First-principles data

Formula  Symmetry  System  Functional  Remark  Result
trigonal ordered SnTe0.25S1.75  P3m1  biaxially strained by -1.5% in the (0001) plane  MACE-MPA-0+D3(BJ) (machine-learned potential)  -  lowest Γ-point phonon frequency excluding acoustic modes (imaginary reported as negative) 68.41 cm⁻¹
orthorhombic Pt3AlNi4  Pmm2  -  PBEsol  -  lowest Γ-point phonon frequency excluding acoustic modes (imaginary reported as negative) 52.13 cm⁻¹
Ba4SrPbN2Bi2  Cmmm  -  SevenNet-0 (machine-learned potential)  -  lowest Γ-point phonon frequency excluding acoustic modes (imaginary reported as negative) -54.39 cm⁻¹
tetragonal Ta5Cr3  P4/mmm  -  HSE06  -  lowest Γ-point phonon frequency excluding acoustic modes (imaginary reported as negative) -65.76 cm⁻¹
CaHfPb2O6  P4mm  -  MACE-MPA-0 (machine-learned potential)  -  lowest Γ-point phonon frequency excluding acoustic modes (imaginary reported as negative) -72.20 cm⁻¹
rhombohedral MgTi3Ni4  R-3m  -  SevenNet-0 (machine-learned potential)  -  lowest Γ-point phonon frequency excluding acoustic modes (imaginary reported as negative) 72.03 cm⁻¹
tetragonal Ba3NiN2O  P4/mmm  -  SevenNet-l3i5 (machine-learned potential)  -  lowest Γ-point phonon frequency excluding acoustic modes (imaginary reported as negative) 16.68 cm⁻¹
Zn3Hg2STe4  R3m  -  Stillinger-Weber (force field)  -  lowest Γ-point phonon frequency excluding acoustic modes (imaginary reported as negative) 26.64 cm⁻¹
tetragonal MnAu5Ag2  I4/mmm  -  r²SCAN+rVV10  -  lowest Γ-point phonon frequency excluding acoustic modes (imaginary reported as negative) 56.38 cm⁻¹
monoclinic Sc5Ga4  C2/m  -  PBEsol  -  lowest Γ-point phonon frequency excluding acoustic modes (imaginary reported as negative) 81.26 cm⁻¹
MgCl2 (magnesium chloride)  -  two-dimensional crystal  LDA  -  lowest Γ-point phonon frequency excluding acoustic modes (imaginary reported as negative) 160.6 cm⁻¹
rhombohedral SnBiAs2  R3m  -  LDA  -  lowest Γ-point phonon frequency excluding acoustic modes (imaginary reported as negative) 38.43 cm⁻¹
La4Os4AlGa  C2  -  PET-OMat-S (machine-learned potential)  -  lowest Γ-point phonon frequency excluding acoustic modes (imaginary reported as negative) 57.15 cm⁻¹
triclinic C34H26  P-1  0.5 GPa  r²SCAN+D3(BJ)  -  lowest Γ-point phonon frequency excluding acoustic modes (imaginary reported as negative) 63.14 cm⁻¹
monoclinic As2SeS2O2  C2/c  -  MACE-MPA-0+D3(BJ) (machine-learned potential)  -  lowest Γ-point phonon frequency excluding acoustic modes (imaginary reported as negative) 58.41 cm⁻¹
tetragonal Co5Al  P4/mmm  -  PET-OMat-S (machine-learned potential)  -  lowest Γ-point phonon frequency excluding acoustic modes (imaginary reported as negative) 129.6 cm⁻¹
monoclinic C7H4NiO2S7  C2/c  4 GPa  rVV10  -  lowest Γ-point phonon frequency excluding acoustic modes (imaginary reported as negative) 50.14 cm⁻¹
TlYbS2  P63/mmc  -  PBEsol  -  lowest Γ-point phonon frequency excluding acoustic modes (imaginary reported as negative) 35.41 cm⁻¹; ε_∞ (isotropic average) 7.757; directionally averaged long-wavelength refractive index 2.785; birefringence n_∥ − n_⊥ relative to the optic axis 0.153
Fe5BiSe4  Immm  -  PBEsol  not the ground state; doubtful: it relaxed to a cell whose proportions differ from the given one's by over 8%  lowest Γ-point phonon frequency excluding acoustic modes (imaginary reported as negative) -115.3 cm⁻¹
tetragonal MnRh2Sb  -  -  SevenNet-0 (machine-learned potential)  doubtful: it relaxed to a cell whose proportions differ from the given one's by over 8%  lowest Γ-point phonon frequency excluding acoustic modes (imaginary reported as negative) 71.35 cm⁻¹
tetragonal Cd3WN4  I-42m  -  PBEsol  -  lowest Γ-point phonon frequency excluding acoustic modes (imaginary reported as negative) 86.62 cm⁻¹
ScSbSe3  -  two-dimensional crystal, strained -0.8% along both in-plane axes  PBEsol  -  lowest Γ-point phonon frequency excluding acoustic modes (imaginary reported as negative) 58.66 cm⁻¹
orthorhombic FeCoNi4  Pmmm  -  MEAM (force field)  -  lowest Γ-point phonon frequency excluding acoustic modes (imaginary reported as negative) 107.7 cm⁻¹
tetragonal Ni13CoIr2  P4/mmm  -  r2SCAN  -  lowest Γ-point phonon frequency excluding acoustic modes (imaginary reported as negative) -86.91 cm⁻¹